Compound	Symmetry	System	Theory	Remark	Workfunction [eV]
Pd$_4$Au$_2$Cu$_5$(001) surface	No. 12	11.6 Å film	LDA	-	4.75
Rh$_5$Zn	-	slab model of the (101) surface, about 10 Å thick ({331} on the underlying cubic axes), with Ir for the outermost Rh	HSE06	-	4.97
NpFe$_2$Si$_2$(100) surface	No. 139	3.9 Å film	N12	-	4.15
ordered Hf$_{0.5}$Zr$_{0.5}$STe	-	neutral antisite hafnium on the tellurium sublattice (next to 1 Hf and 2 Zr) in a sheet, 36-atom cell	r2SCAN+rVV10	doubtful	4.58